With LAK on r2SCAN geometries, we obtain for a Ga atom (bonded to 4 O; 2.61 Å from the defect) at interstitial H (charge -1; as H on metal; nearest metals In at 1.8 Å, Ga at 2.1 Å, Ga at 2.6 Å, Ga at 2.8 Å and Ga at 2.8 Å) in InGaZnO4 quenched into the amorphous state at 3 K ps⁻¹ (remark: such values missed their lab check; a learned potential made the glass; usually not the lowest form at this charge; includes a lasting rearrangement of the glass) a ⁷¹Ga C_Q of 14.9 MHz.